{"compound": "Ba3As2Sb", "space_group": "No. 189", "system": "-2.4% biaxial strain in the (10-10) plane", "method": "HSE06", "calculated band gap [eV]": 0.80}
{"compound": "Li7Al", "space_group": "P-1", "method": "HISS", "elastic Debye temperature [K]": 425.6}
{"compound": "FeCo2Pb", "space_group": "Fm-3m", "method": "BEEF-vdW", "bulk modulus [GPa]": 128}
{"compound": "WPtSe4", "space_group": "No. 12", "method": "r²SCAN+rVV10", "density of states within about 0.2 eV of the Fermi level [states/eV per atom]": 0.454}